{"compound": "fluorinated anatase TiO2(101) (F_term = 5.2 nm⁻², F_br = 5.2 nm⁻²) after exchanging 5.2 O nm⁻² for 2 F each", "system": "1.16 nm² surface cell", "method": "HSE06//r2SCAN+rVV10", "remark": "a rebuilt layer, which a real surface needn't reach", "shift of the vacuum level from the unmodified surface, relative to the potential deep in the slab [eV]": 0.02}
{"compound": "a-In-Ga-O (cation ratio In:Ga = 1:5)", "system": "O atom (bonded to 3 Ga; 2.73 Å from the defect) at an O vacancy with one H 4.1 Å away (charge +1; as H on metal; the missing O was bonded to 3 Ga; the metals nearest to the vacant site are Ga at 2.2 Å, Ga at 2.6 Å, Ga at 2.9 Å, Ga at 3.1 Å and Ga at 3.1 Å)", "method": "r2SCAN meta-GGA", "remark": "not checked against measurements; a learned potential made the glass; without the cell's charged background, about 0.2 eV higher per unit of positive charge; with the core hole its sign may differ", "ΔEB(O 1s, initial state) with respect to the pristine-film O average [eV]": 0.69, "O 1s BE shift (initial state only, same atom, defective minus pristine) [eV]": 0.10}
{"compound": "wurtzite GaN with Zn on 12.5% of the cation sites and Ge on 12.5% of the cation sites", "system": "stress-free, one quasi-random Ga36Zn6Ge6N48 cell, lowest unconstrained path found for polarization reversal in 48 formula units", "method": "DFT-LDA", "remark": "not checked against measurements", "switching barrier Eb [meV per formula unit]": 111.3}
{"compound": "AlH(hfac) adsorbed on Al/Cu-terminated η2-CuAl(001) (axes b < c < a)", "system": "hfac: hexafluoroacetylacetonate", "method": "RPBE//rev-vdW-DF2", "remark": "the same calculation in rev-vdW-DF2 missed its lab check; some starts fell apart, so it may be short-lived", "ΔEf (vs. Al(s), H2O(g), CH4(g), HF(g), H2(g)) [eV]": 9.06}
{"compound": "amorphous multicomponent oxide with In, Ga and Zn cations in a mole ratio of 5:1:6", "system": "O atom (bonded to 4 In at 2.09 to 2.37 Å), no defects, quench #7", "method": "LAK on r2SCAN geometries", "remark": "such values missed their lab check; a learned potential made the glass", "¹⁷O quadrupolar coupling constant C_Q [MHz]": 2.81}
{"compound": "EtSH adsorbed on bare Au(111)", "system": "coverage 0.86 per nm², intact", "method": "vdW-DF2", "remark": "the same calculation in r2SCAN+rVV10 missed its lab check; the real surface's reconstruction is left out", "adsorption energy E_ads (negative = exothermic) [eV]": -0.58}
{"compound": "a-Ga-Zn-O (cation ratio Ga:Zn = 2:1)", "system": "Ga atom (bonded to 4 O at 1.82 to 1.87 Å), no defects, quench #7", "method": "r2SCAN with semicore states", "remark": "such values missed their lab check; a learned potential made the glass", "⁷¹Ga quadrupolar coupling constant C_Q [MHz]": -16.1}
{"compound": "bare β-Ga2O3(010)", "system": "Cl atom (in Cl2HSi; bonded to Si, and to Ga of the surface) of reacted SiHCl3 (split into Cl2HSi (on Ga and O) and Cl (on Ga)), coverage 0.73 per nm²", "method": "r2SCAN ΔSCF on r2SCAN+rVV10 geometries", "remark": "not checked against measurements; the surface is metastable, as it has a lower form; other products may be lower", "Cl 2p3/2 binding energy shift relative to Cl bonded to Si in gas-phase SiHCl3 [eV]": 0.05, "Cl 2p3/2 BE shift, initial-state part (reference: Cl bonded to Si in gas-phase SiHCl3) [eV]": 1.51, "final-state relaxation contribution to the Cl 2p3/2 chemical shift from chlorine bonded to silicon in the free SiHCl3 molecule [eV]": -1.46}
{"compound": "N2O* → N2* + O* on Mo(110) precovered with 10.7 CO/nm²", "system": "surface cell area 1.12 nm²", "method": "harmonic transition-state theory on RPBE//rev-vdW-DF2", "remark": "an adsorbed state may be short-lived; the layer rearranges into a higher form than its reference, and a lower one may exist; the reactant is unbound in this method, so this means little", "log10(k1/s⁻¹), forward step, T = 200 °C": 12.3, "log10(k1/s⁻¹), forward step, T = 300 °C": 12.5, "log10(k1/s⁻¹), forward step, T = 400 °C": 12.6}
{"compound": "amorphous multicomponent oxide with In, Ga and Zn cations in a mole ratio of 1:4:1", "system": "Zn atom (bonded to 4 O; 2.88 Å from the defect) at an O vacancy holding two H (charge 0; as two H on metals; the missing O was bonded to 3 Ga; nearest metals Ga at 2.1 Å, Ga at 2.3 Å, Ga at 2.9 Å, Zn at 3.0 Å and Ga at 3.2 Å)", "method": "r2SCAN meta-GGA", "remark": "not checked against measurements; a learned potential made the glass; includes a lasting rearrangement of the glass; with the core hole its sign may differ", "ΔEB(Zn 1s, initial state) with respect to the pristine-film Zn average [eV]": -0.09, "Zn 1s BE shift (initial state only, same atom, defective minus pristine) [eV]": -0.04}
{"compound": "one adsorbed indium atom at a step with a triangular microfacet (B type) on the (0001) surface of ruthenium", "method": "transition-state theory on PBEsol", "remark": "the same calculation in r2SCAN+rVV10 missed its lab check on barriers", "terrace hopping rate per path at 25 °C [s⁻¹]": 4.9e+10}
{"compound": "reaction MoF5(g) + 17/8 Si2H6(g) → MoSi2(s) + 1/4 SiF4(g) + 2 SiF2(g) + 51/8 H2(g)", "method": "ωB97M-V with measured sublimation enthalpies and rev-vdW-DF2's formation energy of the solid", "remark": "this method missed its lab check", "reaction enthalpy at 298 K [eV]": -6.48}
{"compound": "gaseous PdF(acac)", "system": "name: (acetylacetonato)fluoropalladium", "method": "ωB97M-V without VV10//ωB97X-D3(BJ)", "remark": "not checked against measurements", "average static electronic dipole polarizability [Å3]": 15.4}
{"compound": "cubic Al3GaP4", "space_group": "P-43m", "system": "Re on the Ga site (Re_Ga), alloy with an ordered atomic arrangement", "method": "HSE06 hybrid DFT", "Re–P nearest-neighbour bond length for charge +2 [Å]": 2.30, "distance of the Re atom from the lattice site, charge +2 [Å]": 0.02, "Re–P nearest-neighbour bond length for charge +1 [Å]": 2.31, "distance of the Re atom from the lattice site, charge +1 [Å]": 0.01, "Re–P nearest-neighbour bond length for charge 0 [Å]": 2.31, "distance of the Re atom from the lattice site, charge 0 [Å]": 0.01}
{"compound": "aqueous conversion of [Ce(C2H4NO2)2(OH)(H2O)3] (dodecahedral, doublet, ligand bound by 2 amine N and 2 carboxyl O) to [Ce(C2H4NO2)2(OH)(H2O)2] (pentagonal bipyramidal, doublet, ligand bound by 2 amine N and 2 carboxyl O)", "system": "balanced by liquid water; ligand, in any protonation state: glycinate", "method": "r2SCAN-D4/SMD//B3LYP-D4 with no outer waters", "remark": "not checked against measurements; Ce's f orbital was held fixed, which can move it by several kJ/mol", "standard Gibbs free energy change at 25 °C [kJ mol⁻¹]": -2.0}
{"compound": "3C-carborundum", "system": "Mg on the Si site (Mg_Si), N↑ − N↓ equivalent to 3 μB at q = +1 and 2 μB at q = 0", "method": "HSE06 hybrid DFT", "remark": "such energies were too low in their lab check", "vertical transition energy for radiative electron capture, initial charge state +1 [eV]": 1.41, "vertical optical transition energy for electron ionization at q = 0 [eV]": 2.07, "vertical emission energy for radiative capture of a hole by the defect in charge state 0 [eV]": 0.16, "E_abs for hole photoemission to the valence band from q = +1 (vertical) [eV]": 0.82}
{"compound": "Si22C22O33H66 supercell representing low-k OSG (SiCOH) with one terminal methyl per Si", "system": "reaction Si-CH3 + HBr → Si-Br + CH4 of one molecule with one Si-CH3 bond, at a representative bond of 1.84 Å, the attacked Si has O at 1.62, 1.63 and 1.63 Å and C at 1.84 Å, the leaving C has 3 H and 1 Si at angles of 111°, 111°, 111° to the bond", "method": "PBE0-D3(BJ) on r2SCAN+rVV10 geometries", "remark": "barely checked against measurements; the glass is a bond-switching model; probably about 0.2 eV too low, to judge by coupled cluster on molecules", "saddle-point energy (isolated molecule + pristine glass taken as zero) [eV]": 1.59, "energy barrier relative to the most stable pre-reaction complex at the bond [eV]": 1.70}
{"compound": "sinoite (disilicon dinitride oxide)", "system": "Al on the Si site paired with an O antisite on the N site (Al_Si–O_N), charge 0, atom: N with 2 Si at 1.69 Å and 1 Al at 1.80 Å, 1.8 Å from the defect", "method": "r2SCAN ΔSCF", "remark": "such values missed their lab check", "N 1s binding energy shift with respect to the pristine bulk [eV]": -0.74, "initial-state N 1s binding-energy shift with respect to the pristine crystal [eV]": -0.75, "screening contribution to the N 1s binding-energy shift with respect to the pristine crystal [eV]": 0.01}
{"compound": "rutile-type TiO2 with 1 Bi on the Ti sublattice and 1 F on the O sublattice per 16-formula-unit cell", "system": "most favourable arrangement found, vanishing stress tensor, Fmm2", "method": "r2SCAN+rVV10", "remark": "not checked against measurements; the rutile cell can't hold a distortion that may lower it", "normalized projection of the VBM onto O atoms": 0.56, "normalized projection of the VBM onto Bi atoms": 0.24, "normalized projection of the VBM onto Ti atoms": 0.20, "normalised weight w_Ti at the conduction band edge": 0.96}
{"compound": "the reaction Ta(CH3OH)(CH3O)4(NH2)* → Ta(CH3O)4(NH2)* + CH3OH* on N-terminated ε-TaN(10-11)", "method": "r2SCAN+rVV10//rev-vdW-DF2", "remark": "this method puts whole depositions too far uphill; a bond is so stretched that an adsorbate may be little more than its pieces", "reaction energy E_rxn, non-interacting separate adsorbates [eV]": -1.38}
{"compound": "N_Si–H complex near the Si(001)/Si4O5N2 interface", "system": "2.1 Å from interface 1 on the Si side", "method": "HSE06 hybrid DFT", "remark": "one site in one model; one charge is only metastable; the defect moves or rebonds away from this site; its rebonding leaves an atom further out short of a bond; its depth differs with its charge; this method missed its lab check", "-1/-2 trap level above the silicon valence band edge [eV]": 1.52}
{"compound": "orthorhombic TiSi2 (titanium disilicide)", "space_group": "Cmcm", "system": "neutral Ti vacancy (V_Ti), Δμi ≤ 0 and vacancy E_f ≥ 0 as the only bounds on the rich limits, no limits from other compounds", "method": "PBEsol on r2SCAN geometries", "remark": "not checked against measurements", "formation energy in the Ti-rich limit [eV]": 2.94, "formation energy in the Si-rich limit [eV]": 0.93}
{"compound": "Zn2SnO4 (P4122) with W on 12.5% of the Sn sites (1.5×10²¹ cm⁻³)", "system": "periodic array of neutral dopants, at the undoped r2SCAN lattice, no spin-orbit coupling", "method": "HSE06 on r2SCAN geometries", "remark": "not checked against measurements", "mean position of the majority-spin W d resonance in the conduction band with respect to the valence band top [eV]": 5.14, "bottom of the majority-spin W d level in the conduction band, above the valence band edge [eV]": 4.96, "top of the tungsten d level, majority spin, in the conduction band, above the valence band edge [eV]": 5.20, "filling of the majority-spin W d level in the conduction band [%]": 0.0, "W site-projected fraction of the majority-channel W d-like CB states [%]": 73}
{"compound": "Al3Hf", "space_group": "I4/mmm", "system": "free-standing 0.94 nm thick (112) film, D022 structure, 4 atomic layers", "method": "PBEsol + non-self-consistent spin-orbit coupling on rescaled r2SCAN geometries", "Fermi-level DOS per atom [states/(eV atom)]": 0.448}